Computed values

Within optB88-vdW//rev-vdW-DF2, the reaction chd* → cyclo[CH2CHCHCHCHCH]* + H* on Rh(111) precovered with 11.9 H per nm² (1.01 nm² cell, chd: 1,3-cyclohexadiene) (remark: the same calculation in rev-vdW-DF2 missed its lab check on clean surfaces' barriers; any barrier to entering the layer is left out) is found to have an energy of the activated complex relative to the reactant in the gas phase of -1.27 eV.

CH3CH2I(ads) → CH2CH2I(ads) + H(ads) on Ru(0001) at a PF3 precoverage of 2.9 nm⁻² (lateral cell area: 1.02 nm²) was studied in optB88-vdW//rev-vdW-DF2 (remark: the same calculation in rev-vdW-DF2 missed its lab check on clean surfaces' barriers; any barrier to entering the layer is left out), where its energy of the activated complex relative to the reactant in the gas phase equals -0.55 eV.

Within RPBE//rev-vdW-DF2, the reaction MoCl5* → MoCl4* + Cl* on Mo(321) precovered with 10.8 NH per nm² (1.11 nm² cell) (remark: the saddle has no imaginary mode on a rigid slab; the layer rearranges into a higher form than its reference, and a lower one may exist) is found to have an energy of the activated complex relative to the reactant in the gas phase of -0.95 eV.

the reaction (CH3)3CNH2* → CH3C(CH2)(CH3)NH2* + H* on Ir(111) precovered with 3.1 acac per nm² (1.61 nm² cell, acac: acetylacetonate) was studied in RPBE//rev-vdW-DF2 (remark: the layer has a lower arrangement that the search missed; the layer rearranges into a higher form than its reference, and a lower one may exist; the search may have missed a lower arrangement of the layer; any barrier to entering the layer is left out), where its energy of the activated complex relative to the reactant in the gas phase equals 2.88 eV.